Simulation summary

VW₂CN₂ (space group #5), at 5 GPa by DFT (r2SCAN) -> lowest optical phonon frequency at Γ (imaginary shown as negative) 223.6 1/cm